First-principles data

Pd(001) deposited on LiF(001) (rock salt structure) was studied in r²SCAN+rVV10, where its interfacial distance equals 2.73 Å.

Rh(001) on WO3(−101) (monoclinic tungsten trioxide structure) was studied in r²SCAN+rVV10, where its interfacial distance equals 1.58 Å.

Within r²SCAN+rVV10, Cr(110) deposited on ThO2(110) (fluorite structure) is found to have an interfacial distance of 1.91 Å.

Ni(001) on YAlO3(001) (orthorhombic perovskite structure) was studied in r²SCAN+rVV10, where its interfacial distance equals 1.64 Å.

Within r²SCAN+rVV10, V(110) on CaF2(110) (fluorite structure) is found to have an interfacial distance of 2.29 Å.

Within r²SCAN+rVV10, Pd(001) deposited on MgGa2O4(001) (spinel structure) is found to have an interfacial distance of 2.22 Å.

Within r²SCAN+rVV10, Au(001) deposited on CuAlO2(01−12) (delafossite structure) is found to have an interfacial distance of 2.25 Å.

Within r²SCAN+rVV10, V(110) deposited on HfO2(001) (tetragonal zirconia structure) is found to have an interfacial distance of 1.31 Å.

Ni(001) deposited on ZrO2(110) (polar orthorhombic hafnia structure) was studied in r²SCAN+rVV10, where its interfacial distance equals 1.98 Å.

Within r²SCAN+rVV10, W(110) deposited on La-terminated La2SiO5(010) (X1 oxyorthosilicate structure) is found to have an interfacial distance of 2.22 Å.

Rh(001) deposited on GeO2(110) (rutile structure) was studied in r²SCAN+rVV10, where its interfacial distance equals 1.74 Å.

Os(0001) on LiTaO3(10−10) (lithium niobate structure) was studied in r²SCAN+rVV10, where its interfacial distance equals 2.13 Å.

Hf(0001) deposited on MgO(110) (rock salt structure) was studied in r²SCAN+rVV10, where its interfacial distance equals 2.28 Å.

Within r²SCAN+rVV10, Ir(001) on Hf-ended SrHfO3(101) (orthorhombic perovskite structure) is found to have an interfacial distance of 2.09 Å.

Within r²SCAN+rVV10, Cr(110) deposited on CaWO4(001) (scheelite structure) is found to have an interfacial distance of 1.61 Å.

Cr(110) deposited on CaTiO3(100) (orthorhombic perovskite structure) was studied in r²SCAN+rVV10, where its interfacial distance equals 1.48 Å.